With r²SCAN+rVV10, we obtain for TlGaGeTe₃ (space group #63) an atomic volume of 30.0 Å3/atom.
Calculations on CsReH₂Br₈ (space group #12) with r²SCAN+rVV10 yield an EFG tensor eigenvalue Vzz for Cs of 5.80 ×10²¹ V/m², a η of the EFG at Cs of 0.81, a Cs quadrupolar coupling magnitude of 0.481 MHz, a highest NQR transition frequency for Cs of 0.096 MHz, an EFG tensor eigenvalue Vzz for Re of 8.44 ×10²¹ V/m² and a η of the EFG at Re of 0.98.